DFT results

At the r²SCAN level, Sc₃RuZn₈ (space group P3m1) shows a cell volume per atom of 15.5 Å^3/atom.

At the r²SCAN level, Ni₅Pt₆Ga (space group Cmmm) shows a cell volume per atom of 13.3 Å^3/atom.

According to r²SCAN, LaAuAs₂ (space group Pnma) has a cell volume per atom of 22.8 Å^3/atom.

At the r²SCAN level, CuAuSeS₃ (space group P2₁/m) shows a cell volume per atom of 20.3 Å^3/atom.